First-principles data

Task: estimate the r2SCAN+rVV10 result for Sr<sub>3</sub>Ag<sub>8</sub>TiNb<sub>3</sub>O<sub>13</sub> (P-1) (wavelength: 633, thickness: 10).
Answer: a* (CIE 1976 L*a*b*) 18, yellowness (b*) 27, chroma √(a*² + b*²) 32, solar absorptivity of a planar surface 53 %, visible light transmittance of a film 10 nm thick 56 % and bandwidth of hyperbolic dispersion 1.72 eV

Q: What does r²SCAN give for YSiS (P3m1) (wavelength: 633, thickness: 10)?
A: The a* (CIE 1976 L*a*b*) is 25, the yellowness (b*) is -16, the chroma √(a*² + b*²) is 29, the solar absorptivity of a planar surface is 44 %, the visible light transmittance of a film 10 nm thick is 81 % and the bandwidth of hyperbolic dispersion is 0.00 eV.

Q: What does r²SCAN give for rock-salt SiC (wavelength: 633, thickness: 10)?
A: The a* (CIE 1976 L*a*b*) is -1, the yellowness (b*) is -4, the chroma √(a*² + b*²) is 4, the solar absorptivity of a planar surface is 73 %, the visible light transmittance of a film 10 nm thick is 81 % and the bandwidth of hyperbolic dispersion is 0.00 eV.

Q: What does r2SCAN+rVV10 give for InGaHf<sub>2</sub>N<sub>2</sub>Cl<sub>2</sub> (P-3) (wavelength: 633, thickness: 10)?
A: The a* (CIE 1976 L*a*b*) is -1, the yellowness (b*) is 13, the chroma √(a*² + b*²) is 13, the solar absorptivity of a planar surface is 34 %, the visible light transmittance of a film 10 nm thick is 62 % and the bandwidth of hyperbolic dispersion is 1.41 eV.

Task: estimate the r2SCAN+rVV10 result for Bi<sub>2</sub>Hg<sub>4</sub>TaF<sub>12</sub> (P1) (wavelength: 633, thickness: 10).
Answer: a* (CIE 1976 L*a*b*) 0.00, yellowness (b*) 15, chroma √(a*² + b*²) 15, solar absorptivity of a planar surface 54 %, visible light transmittance of a film 10 nm thick 82 % and bandwidth of hyperbolic dispersion 2.25 eV

Q: What does PBEsol give for LiCu<sub>2</sub>Si (Fm-3m) (wavelength: 633, thickness: 10)?
A: The a* (CIE 1976 L*a*b*) is 2, the yellowness (b*) is -25, the chroma √(a*² + b*²) is 25, the solar absorptivity of a planar surface is 31 %, the visible light transmittance of a film 10 nm thick is 57 % and the bandwidth of hyperbolic dispersion is 0.00 eV.

Task: estimate the r²SCAN result for Na<sub>2</sub>Nd<sub>2</sub>TbTe<sub>2</sub>Se<sub>3</sub> (R3m) (wavelength: 633, thickness: 10).
Answer: a* (CIE 1976 L*a*b*) 24, yellowness (b*) -4, chroma √(a*² + b*²) 24, solar absorptivity of a planar surface 73 %, visible light transmittance of a film 10 nm thick 76 % and bandwidth of hyperbolic dispersion 0.57 eV

Task: estimate the PBEsol result for TmH<sub>2</sub> (Fm-3m) (wavelength: 555, thickness: 200).
Answer: a* (CIE 1976 L*a*b*) -10, yellowness (b*) -17, chroma √(a*² + b*²) 20, solar absorptivity of a planar surface 48 %, visible light transmittance of a film 200 nm thick 19 % and bandwidth of hyperbolic dispersion 0.00 eV